First-principles data

With r²SCAN, we obtain for the (101) facet of Pt<sub>2</sub>Sb<sub>2</sub>Sr (space group P4/nmm, #129) (terminated by a half-occupied layer of Sr over a half-occupied layer of Sr and PtSb) a scalar surface stress ½ Tr f (positive if tensile) of 1.1 N/m.
Calculations on the (10-11) surface of ThAu2 (space group P6/mmm) (ending in Au over Th) with r²SCAN yield a scalar surface stress ½ Tr f (positive if tensile) of 1.0 N/m.